## ZnCdSbN3 (Cm)
r²SCAN results
remark: doubtful: the gap is so narrow that the bands may be inverted
mean electron effective mass: 0.05 m_e

## C2H4N2Se2 (P21/c)
r²SCAN results
mean electron effective mass: 1.10 m_e